Simulation summary

With r2SCAN+rVV10, we obtain for a free-standing (011)-oriented film of polar orthorhombic HfO2 (Pmn21, 5 cation layers thick) (planes indexed using lattice constants 3.4, 5.1, 3.8 Å, surface oxygen replaced by NH, 2 on each face of the 43 Å² cell) (remark: the same calculation in HSE06 missed its lab check; it may have no barrier to the lower form; sensitive to the arrangement of H; only metastable; the k-mesh can miss a band edge) an ionization energy from the bulk VBM at the positive polar surface of 5.69 eV and an IP (bulk VBM, P⁻ surface) of 7.86 eV.
Calculations on a free-standing (111) slab of monoclinic (P21/c) Hf0.5Zr0.5O2 with 5 cation layers (3 HCl adsorbed on each side of the slab per 49 Å² cell, alternating Hf and Zr cation planes) with r2SCAN+rVV10 (remark: not checked against measurements; sensitive to the arrangement of H; the k-mesh can miss a band edge) yield a mean IE of the two faces of 8.02 eV and an electron affinity averaged over both surfaces of 4.61 eV.